Formula & Space group & Theory & Remark & ΔH_f [eV per atom] & observed \\
\hline
Cd2Zn3Se4Te & Imm2 & r²SCAN+D4+SOC & doubtful: it includes the strain energy of another functional's geometry & -0.72 & - \\
AgAuTi4 & Cmmm & r²SCAN+rVV10 & - & -0.23 & - \\
Cu6Y2B & Fm-3m & GGA-PBEsol & - & 0.02 & - \\
CuYOS & R-3m & SevenNet-l3i5 (machine-learned potential) & - & -2.03 & - \\
WVZrSi6 & Fmm2 & HSE06 hybrid DFT & doubtful: it includes the strain energy of another functional's geometry & -0.33 & - \\
AlB2-type niobium diboride & - & RPA@r²SCAN & - & -0.74 & formation enthalpy = -60 kcal/mol (298 K) \\
CaBa2H6 & Fm-3m & r²SCAN+D3(BJ) & - & -0.49 & - \\
AlNiRuZr & F-43m & r2SCAN meta-GGA & - & -0.64 & - \\
WMn2Ga & Fm-3m & RPA@PBEsol & doubtful: it includes the strain energy of another functional's geometry & -0.02 & - \\
GaAuBaGe2 & I-4m2 & PET-MAD-S 1.6 (machine-learned potential) & - & -0.50 & - \\
Ga3ZnTi3Ge2 & P-62m & MACE-MPA-0 (machine-learned potential) & - & -0.28 & - \\
SnNi4Y & Cmmm & r2SCAN meta-GGA & - & -0.37 & - \\
MoTi5C3N3 & P3m1 & SG4 & - & -1.22 & - \\
Sc2SbSe & P4/mmm & HSE06 hybrid DFT & - & -1.42 & - \\
AuScLa2 & P4mm & DFT-LDA & - & -0.40 & - \\
W2MoC2Si & Amm2 & HSE06 hybrid DFT & doubtful: it includes the strain energy of another functional's geometry & 0.00 & - \\
zinc silicate & Pbam & GGA-PBEsol & - & -1.96 & Zn2SiO4 (willemite, R-3): formation enthalpy = -1636.5 kJ/mol (298 K) \\
GaCd3Au4Mg4 & P-43m & GGA-PBEsol & - & -0.32 & - \\
NiIrTiGe & I-4m2 & AM05 & doubtful: it includes the strain energy of another functional's geometry & -0.59 & - \\
Sn4Ga2Pd2SrBa & Amm2 & PET-OMat-S (machine-learned potential) & - & -0.62 & - \\
HfTi4Mn & C2/m & HSE06 hybrid DFT & - & 0.16 & - \\
Cs2BiOF5 & I4mm & MS-PBEl & - & -2.09 & - \\
Cu2MgB2 & I4/mmm & DFT-LDA & - & 0.08 & - \\
RbLiS & P-6m2 & DFT-LDA & - & -1.27 & - \\
antiperovskite SnSc3C & - & HSE06 hybrid DFT & doubtful: it includes the strain energy of another functional's geometry & -0.92 & - \\
Bi2Pd4Zr3As2 & I-42m & r2SCAN meta-GGA & - & -0.68 & - \\
Ge6SiC & Pm & r2SCAN meta-GGA & doubtful: it includes the strain energy of another functional's geometry & 0.30 & - \\
Ba2ICl3 & Cm & HSE06 hybrid DFT & doubtful: it includes the strain energy of another functional's geometry & -2.52 & - \\
Zr2AgGa & Fm-3m & PET-MAD-S 1.6 (machine-learned potential) & - & -0.28 & - \\
AuLaO3 & R-3c & r2SCAN meta-GGA & - & -1.78 & - \\
CuLaBaS2Te & Cmcm & PET-MAD-S 1.6 (machine-learned potential) & - & -1.85 & - \\
GaAlIn2Se4 & P1 & r²SCAN+D4 & doubtful: it includes the strain energy of another functional's geometry & -0.65 & - \\